- cubic diamond (C), Al-O pair (Al_C–O_C), charge -2, spin 1/2, about C1 symmetry, nucleus: C with 4 C at 1.48 to 1.56 Å, 1.48 Å from the atom with the most spin: PBEsol on HSE06 geometries isotropic ¹³C hyperfine coupling a -15.4 MHz, axial ¹³C hyperfine coupling b (A∥ = a + 2b) 1.55 MHz, net spin on the atom (in its Voronoi cell) 0.010 electrons
- 4H-SiC, complex of vanadium on the Si site and a missing C atom, 4H polytype, charge -2, spin 1/2, on the hexagonal site of C and the quasi-cubic site of Si, about Cs symmetry, nucleus: C with 3 Si at 1.84 to 1.85 Å and 1 V at 2.12 Å, 2.12 Å from the atom with the most spin, mean of 2 alike: DD-PBE0 on HSE06 geometries isotropic ¹³C hyperfine coupling a -10.8 MHz, axial ¹³C hyperfine coupling b (A∥ = a + 2b) 1.19 MHz, net spin on the atom (in its Voronoi cell) 0.004 electrons